Computed values

We ran DFT (r2SCAN) on PbIn₂O₅ in Cmcm and found that its volume is 15 Å³ per atom. We ran DFT (r2SCAN) on ScAu4Al3 in R-3m and found that its volume is 17 Å³ per atom. We ran DFT (r2SCAN) on Ti₃Sn₂O₁₀ in Cmm2 and found that its volume is 11 Å³ per atom. We ran DFT (r2SCAN) on Hf₂TiNi₄As₄ in Pm and found that its volume is 15 Å³ per atom.